1. trigonal hafnium zirconium carbide HfZrC [P3m1, trigonal]: r²SCAN dip position in the reflection spectrum 520 nm, dip reflectance 30 %
2. orthorhombic CaNiSn2 intermetallic [Cmcm, orthorhombic]: r²SCAN DOS at E_F 0.33 per eV per atom